Computed values

Crystal & Symmetry & Case & Functional & Remark & Result & experiment \\
\hline
ordered Hg$_{0.5}$Zn$_{0.5}$S & Pmn2$_1$ & - & PBEsol & - & lowest zone-center optical phonon frequency (negative if imaginary) 25.36 cm⁻¹ & - \\
Cl2 Fr2 K2 O1 & I4/mmm & - & LDA & doubtful: it includes the strain energy of another functional's geometry & ΔE$_f$ -1.73 eV atom⁻¹ & - \\
Br2 H4 Mg1 O2 & C2/m & - & r2SCAN & without LO-TO splitting & highest optical phonon frequency at Γ 3600 cm⁻¹ & - \\
Cu3 In1 O6 Rh2 & C2/m & - & PBEsol & - & mass per unit volume 6.882 g/cc; average nearest-neighbor distance 1.888 Å; unit-cell parameter a 5.453 Å; cell parameter along the b axis 9.466 Å; c-axis lattice parameter 5.971 Å; β (conventional cell) 108.0 ° & - \\
Ba1 N1 Pt1 & P4$_2$/mmc & - & r2SCAN & - & ΔE$_f$ -0.77 eV atom⁻¹ & - \\
C1 La2 P3 & Imm2 & at the lattice parameters of La$_2$B$_3$C & PBEsol & - & average nearest-neighbor distance 2.059 Å; mean distance d$_{avg}$ of the 3 nearest atoms from the P site 1.869 Å & - \\
Al1 B3 Ga1 N5 & R3m & biaxial ε$_∥$ = +0.75%, (0001) plane & HSE06 & - & V/N 7.9 Å^3/atom & - \\
Ag1 Au2 In1 Sn2 & R3m & - & PBEsol & - & V/N 22.8 Å^3/atom & - \\
Al4 Fe1 Ge2 La1 & R$\bar{3}$m & - & SevenNet-l3i5 (machine-learned potential) & - & elastic constant C$_{44}$ 31.28 GPa; isotropic Poisson ratio (VRH) 0.348; longitudinal wave velocity of the polycrystalline aggregate 5.167 km/s; isotropic aggregate V$_S$ 2.495 km/s; Debye characteristic temperature from elastic data 307.2 K & - \\
O6 Sb1 Sc1 Sr2 & I4/m & biaxial ε$_∥$ = +1.6%, (110) plane & MACE-MPA-0 (machine-learned potential) & - & V/N 13.7 Å^3/atom & - \\
hexagonal FeGe & - & - & AM05+SOC & - & net magnetization 0.68 μ_B/atom & FeGe (B20, P213): saturation moment per atom = 0.5 μB (bulk, field-saturated helimagnet) \\
Ge1 Ni2 Pd1 Pt1 Si1 & P4mm & under uniaxial strain of -1.6% in the [110] direction & MACE-MPA-0 (machine-learned potential) & - & strain energy 2.083 meV per atom; uniaxial tensile stress (negative in compression) -3.205 GPa & - \\
Hf1 Ir1 Li1 Sn1 & F$\bar{4}$3m & - & r2SCAN & - & unit-cell parameter a 6.425 Å; mass per unit volume 12.43 g/cc; average nearest-neighbor distance 2.782 Å & - \\
Fe3Mo3Ge2 & R32 & - & r2SCAN & doubtful: two programs disagree under PBEsol & electronic DOS in a window of about ±0.4 eV centered on the Fermi energy 0.692 states/eV per atom; mixing energy relative to Fe$_3$Ge and Mo$_3$Ge in the Pm$\bar{3}$n structure 242.6 meV per atom & - \\
Ca2 Cu1 P2 Pd1 & P$\bar{6}$m2 & - & MACE-MPA-0 (machine-learned potential) & - & modulus of rigidity (Hill average) 36.68 GPa; E$_{VRH}$ 94.24 GPa; elastic constant C$_{11}$ 155.6 GPa; elastic constant C$_{12}$ 70.75 GPa; elastic constant C$_{13}$ 44.40 GPa; elastic constant C$_{33}$ 78.25 GPa & - \\
Ac1 Cs1 O2 & P6$_3$/mmc & - & LDA & - & conduction-band effective mass 0.55 m₀ & - \\